First-principles data

MACE-MPA-0 (machine-learned potential) run on BaSr3Pd4Te4 [C2] finished: bulk modulus K = 47 GPa
HSE06 hybrid DFT run on Pb5Sn2S5Se2 [Cm], Al(Pb) (site 1 of 5), 1 in 15 finished: substitutional energy = 0.03 eV
DFT (PBEsol) run on Cu2HgGeS2Te2 [Fmm2], Mg(Cu), 1 in 8 finished: near-Fermi-level density of states (DOS, window half-width ≈ 0.4 eV) = 0.163 states/eV per atom
HSE06 hybrid DFT run on calcium wolframate [I41/amd], F(O), 1 in 24 (remark: doubtful: two programs disagree under PBEsol) finished: highest spin moment of any atom = 0.328 μ_B
PET-OMat-S (machine-learned potential) run on V4MoMn5 [P4/mmm] finished: volume per atom = 12.1 Å3/atom
r2SCAN meta-GGA run on PtSSe, I(Se) (site 3 of 4) in a sheet, 1 in 12 finished: substitutional energy = 1.14 eV
HSE06 hybrid DFT run on Ga3Al3PAs5 [P1], v(As) (q = 0) (site 1 of 5), 24-atom cell, from the pure elements (remark: doubtful: it includes the strain energy of another functional's geometry) finished: energy of formation = 3.69 eV
r²SCAN+rVV10 run on Al4Si4Te3Se [Pm] finished: volume per atom = 26.3 Å3/atom
HSE12 run on MgIrGe [P4/nmm], (100) surface, 10.2 Å film (remark: doubtful: it includes the strain energy of another functional's geometry) finished: surface energy γ = 1.41 J/m2
PBEsol+D3(BJ) run on MgLa3Al2 [P-3m1], neutral La vacancy (next to 4 Al and 4 Mg), 48-atom cell finished: near-Fermi-level density of states (DOS, window half-width ≈ 0.4 eV) = 0.843 states/eV per atom
r²SCAN+D3(BJ)-ATM run on Cu3SbSe4 [I-42m] finished: near-Fermi-level density of states (DOS, window half-width ≈ 0.4 eV) = 0.316 states/eV per atom
r2SCAN meta-GGA run on Ti3GaC [C2/m], Ta substituting for Ti (next to 1 C), 1 in 18 finished: length of lattice vector a = 10.67 Å, cell length b = 3.111 Å, c-axis length = 8.834 Å, mean distance between the dopant and the closest atom = 2.140 Å, relative change in volume per atom = 0.029 %
rev-vdW-DF2 run on PdP2S6 [C2] finished: calculated direct gap E_g,dir = 0.908 eV
SCAN run on Ti2NbAl9 [C2/m], Sn(Al) (site 2 of 5), 1 in 27 finished: near-Fermi-level density of states (DOS, window half-width ≈ 0.4 eV) = 0.323 states/eV per atom
DFT-LDA run on Ag2CuAl2 [R-3m], (10-11) surface, 9.9 Å film finished: work function φ = 4.43 eV
DFT-LDA run on ScTa2Ru [Immm], (010) surface, 4.5 Å film (remark: doubtful: it includes the strain energy of another functional's geometry) finished: surface energy γ = 2.40 J/m2
HISS+SOC run on AuBi [Fm-3m] finished: near-Fermi-level density of states (DOS, window half-width ≈ 0.2 eV) = 0.436 states/eV per atom, average band velocity magnitude at E_F = 13.00 10⁵ m/s
HSE06 hybrid DFT run on Hf6Si2P [P-62m] (remark: doubtful: it includes the strain energy of another functional's geometry) finished: ΔE_f = -0.87 eV per atom
HSE06 hybrid DFT run on FeCo6Pd [P3m1] (remark: doubtful: it includes the strain energy of another functional's geometry) finished: ΔE_f = 0.00 eV per atom
r2SCAN meta-GGA run on MgYNi2Si2 [P-3m1], (10-10) surface, 10.5 Å film finished: calculated band gap = 0.00 eV
PBEsol+SOC run on UNi4Zn [F-43m], Hf(U), 1 in 4 finished: substitutional energy = -0.91 eV
r²SCAN+SOC run on BaCu2Si [P63/mmc], (10-10) surface, 10.7 Å film finished: near-Fermi-level density of states (DOS, window half-width ≈ 0.2 eV) = 0.330 states/eV per atom
HSE06 hybrid DFT run on NbCuAl [I4mm], (100) surface, 4.3 Å film finished: calculated band gap = 0.00 eV
BEEF-vdW run on Cu2HgGeS3Te [Cm], (010) surface, 11.9 Å film finished: electron affinity = 4.96 eV